Computed values

crystal & symmetry & case & functional & remark & E_vac − EF [eV] & observed \\
\hline
(100)-oriented ordered CrP0.5As0.5 surface & Pmn21 & d_slab = 6.2 Å & PBEsol & doubtful & 4.53 & - \\
(10-10)-oriented Hf2S surface & P63/mmc & d_slab = 8.8 Å & PBE & - & 3.91 & - \\
(100)-oriented Cr3B4 surface & Immm & d_slab = 5.8 Å & PBEsol & doubtful & 4.77 & Cr3B4 (Immm): work function = 3.1 eV (thermionic emission) \\
(001)-oriented B20 MnSi surface & P213 & d_slab = 9.0 Å & PBEsol & - & 4.36 & - \\
(010)-oriented Ta2VCN2 surface & Amm2 & d_slab = 13.6 Å & PBE & - & 4.26 & - \\
(10-10)-oriented TiCrP surface & P-62m & d_slab = 11.1 Å & LDA & doubtful & 3.87 & - \\
Ti2CrN3 & I4/mmm & (110) surface, 6.3 Å film & LDA & - & 3.49 & - \\
(11-20)-oriented NiTeSe surface & P3m1 & d_slab = 5.6 Å & revPBE & - & 4.60 & - \\
(010)-oriented TiNb2CN2 surface & Imm2 & d_slab = 8.7 Å & optB88-vdW & - & 3.35 & - \\
AgCrTe2 & P-3m1 & (11-20) surface, 4.2 Å film & HSE06 & doubtful: this k-mesh is coarse for a metal & 5.19 & - \\
Ta2VW3 & Cmmm & (010) surface, 9.0 Å film & PBEsol & - & 4.87 & - \\
NiCu2 & Fm-3m & (110) surface, 5.6 Å film & r²SCAN & - & 4.85 & - \\
FeCoSi4 & R-3m & (11-20) surface, 7.5 Å film & PBE & doubtful & 4.64 & - \\
(110)-oriented LaBi2 surface & Cmce & d_slab = 6.9 Å & vdW-DF-cx & - & 3.44 & - \\
TiSi & - & film, in (010) orientation,, ≈9 Å thick, Si → Al substitution at the outermost Si sites & r²SCAN & - & 4.26 & - \\
(001)-oriented ordered TiSi0.5Ge1.5 surface & P2/c & d_slab = 8.7 Å & PBE & - & 3.91 & - \\